DFT results

Compound  Space group  System  Method  Ionization potential [eV]
ordered Ba₀.₅Ca₀.₅O  Pnma, orthorhombic  (010) face, t_film = 9.2 Å  DFT-PBEsol  2.27
GaBP₂  P3m1, trigonal  (112̄0) face, t_film = 3.5 Å  DFT-HSE06  5.98
Tl₂ZnSiTe₄  I4̄2m, tetragonal  (100) face, t_film = 4.2 Å  DFT-r2SCAN  5.41
KLi2AsBr6  R-3  (11-20) surface, 13.4 Å film  DFT-PBEsol  6.69